DFT results

We ran r²SCAN on Ag7Au11In2 (Pmm2) and found that its heat of formation is -0.11 eV atom⁻¹.
We ran r²SCAN on Y2HfGeN2 (P63/mmc) and found that its bulk modulus B_0 is 147 GPa.